First-principles data

orthorhombic Zn3Se2S in Imm2 by GGA-PBE → enthalpy of mixing ΔH_mix from the F-43m end members ZnSe and ZnS 6.185 meV/atom
BaHCl in P4/nmm, (100) surface, 6.6 Å film by PBE+D3 (remark: doubtful: it includes the strain energy of another functional's geometry) → surface formation energy 0.60 J m⁻²